Simulation summary

Within optB88-vdW//rev-vdW-DF2, the reaction dmap* + N2H4* → Hdmap* + NH2NH* on Ni(111) (Hdmap: 1-dimethylamino-2-propanol, dmap: 1-dimethylamino-2-propoxide) (remark: not checked against measurements) is found to have a reaction energy (each species adsorbed separately) of 0.34 eV.
Within r²SCAN+rVV10//rev-vdW-DF2, SiF3(ads) → SiF2(ads) + F(ads) on Si-terminated RhSi(011) (MnP type, axes b < a < c) (remark: not checked against measurements) is found to have a reaction energy (each species adsorbed separately) of -0.34 eV.
the elementary step BH2OC(CH3)(CHC(CH3)(O))(ads) → acac(ads) + BH2(ads) on the Ir(111) surface (acac: acetylacetonate) was studied in optB88-vdW//rev-vdW-DF2 (remark: not checked against measurements), where its reaction energy (each species adsorbed separately) equals 0.49 eV.
Within rev-vdW-DF2, the reaction between adsorbed Al(CH3CH(CH2)CH3)3 and adsorbed TiBr4 yielding Al(CH3CH(CH2)CH3)3Br and TiBr3 adsorbates on aluminum-terminated Al3Ti(110) (remark: this method puts whole depositions too far uphill; the program warned about an electronic state) is found to have a reaction energy (each species adsorbed separately) of 0.19 eV.